Computed values

bixbyite In₂O₃, Cu(In) defect, charge 0, spin 1, on the In site with 6 O at a mean 2.18 Å, about S6 symmetry, nucleus: In with 6 O at 2.13 to 2.22 Å, 3.3 Å from the atom with the most spin, mean of 6 alike / PBEsol on HSE06 geometries (remark: the isotropic part lacks core polarization) / ¹¹⁵In isotropic hyperfine constant -29.6 MHz / axial hyperfine parameter b for indium-115 (with A∥ = a + 2b) 0.39 MHz
GaInO₄Zn (#10), V(Zn)–Hᵢ center, Ga and Zn ordered in rows, charge 0, spin 1/2, about C1 symmetry, nucleus: In with 6 O at 2.14 to 2.24 Å, 3.08 Å from the atom with the most spin / HSE06 hybrid DFT (remark: this charge is never the stable one; the isotropic part lacks core polarization) / ¹¹⁵In isotropic hyperfine constant -19.9 MHz / axial hyperfine parameter b for indium-115 (with A∥ = a + 2b) -0.69 MHz